- CaYbInSe<sub>4</sub> [#62]: r²SCAN+rVV10 theoretical bandgap energy 0.13 eV
- Cs2CmF6 [P-3m1]: HSE06 theoretical bandgap energy 2.55 eV
- AgIrVO<sub>6</sub> [#163]: HSE06 theoretical bandgap energy 0.41 eV
- Rb<sub>2</sub>CrVS<sub>4</sub> [#15]: HSE06 theoretical bandgap energy 1.72 eV
- Nb12O29 [C2/m]: HSE06 theoretical bandgap energy 0.00 eV
- CaSe<sub>2</sub> [#205]: r²SCAN+rVV10 theoretical bandgap energy 2.37 eV
- LiBS<sub>3</sub> [#62]: HSE06 theoretical bandgap energy 2.35 eV
- TlCeMgCl<sub>6</sub> [#163]: HSE06 theoretical bandgap energy 4.83 eV
- Pd<sub>13</sub>Al<sub>2</sub> [#2]: r2SCAN theoretical bandgap energy 0.00 eV
- Cs<sub>2</sub>KNpO<sub>4</sub> [#10]: r2SCAN theoretical bandgap energy 1.16 eV
- PtTeCl2 [P21/m]: r²SCAN+rVV10 theoretical bandgap energy 1.60 eV
- Ba<sub>2</sub>SrCa<sub>3</sub>Te<sub>6</sub> [#12]: HSE06 theoretical bandgap energy 2.21 eV